Formula & Space group & Case & Functional & Energy relative to the unstrained cell [meV/atom] & Mean in-plane stress, positive in tension [GPa] \\
\hline
Al$_4$SSe$_4$Te & Pmm2 & +1.5% biaxial strain in the (100) plane & DFT (PBEsol) & 2.116 & 0.870 \\